PET-OMAD-S (machine-learned potential) predicts that TiWRuAl [F4̄3m] (remark: doubtful: the cell is unstable against strain in DFT) has an elastic tensor component C11 of 172.5 GPa, an elastic tensor component C12 of 224.4 GPa and an elastic tensor component C44 of 41.50 GPa. HSE06@PBE gives In₂AlP₃ [I4̄m2] a calculated band gap of 2.08 eV.